DFT results

crystal; symmetry; system; theory; result
Lu6In2O (lutetium indium oxide); Fm-3m; -; PET-OMAD-S (machine-learned potential); "G_VRH 32.67 GPa; E_Hill 84.92 GPa; c11 102.6 GPa; c12 54.59 GPa; c44 40.17 GPa; Poisson's ratio νH in the Hill approximation 0.299"
SrBrCl; P4/mmm; 2 + 2 superlattice; PET-MAD-S 1.6 (machine-learned potential); "lattice thermal conductivity at 300 K, averaged over x, y and z 1.431 W/(m K); in-plane (⊥ c) lattice thermal conductivity at 300 K 1.607 W/(m K); κL along the c axis at 300 K 1.077 W/(m K); average κL at 300 K (isotopically pure) 1.433 W/(m K)"
Ag2Sn3 intermetallic; P-3m1; cell parameters taken from Ag2In3; PBEsol; average DOS within approximately ±0.2 eV of the Fermi level 0.420 states/eV per atom
Nb4AsP3; C2; +1.5% biaxial strain in the (001) plane, other dimensions held; HSE06; computed VBM–CBM gap 0.00 eV
TiTaSnSe6 (titanium tantalum tin selenide); P3m1; -; rVV10; "c33 44.94 GPa; c44 10.40 GPa; Poisson's ratio νH in the Hill approximation 0.266"
SrGa4S7 (strontium gallium sulfide); C2/c; -; r2SCAN; εs 10.0
Au2As (gold arsenide); Fm-3m; -; r2SCAN; "calculated density 12.83 g/cm3; mean nearest-neighbor separation 2.701 Å; a 6.238 Å; mean distance between the gold site and the 4 closest atoms 2.701 Å"
Ta2NbSb (tantalum niobium antimonide); Ama2; -; SevenNet-0 (machine-learned potential); volume per atom 18.6 A^3/atom
BaZrCu; P4/nmm; -; PBEsol; "lowest zone-center optical phonon frequency (negative if imaginary) 61.09 1/cm; ab-plane electron-phonon resistivity at 300 K 79.89 μΩ-cm; 300 K lattice-scattering resistivity along c 182.6 μΩ-cm; electron-phonon interaction constant lambda 1.032; electronic MFP λe (T = 300 K) 1.646 nm"
LiO8 (lithium oxide); Cm; pressure: 6 GPa; r2SCAN; "a 7.715 Å; lattice parameter b 5.627 Å; unit-cell parameter c 4.798 Å; calculated density 2.742 g/cm3; mean nearest-neighbor separation 1.305 Å; smallest first-neighbour distance of lithium 1.968 Å"
VRh; Cmmm; +4.5% biaxial strain in the (100) plane, other dimensions held; r2SCAN; "mean nearest-neighbor separation 2.533 Å; smallest first-neighbour distance of vanadium 2.356 Å; longest V bond length in the first coordination shell 2.913 Å"
Sn3Pb3Si2 (tin lead silicide); P3m1; +1% biaxial strain parallel to (0001); HSE06; computed VBM–CBM gap 0.00 eV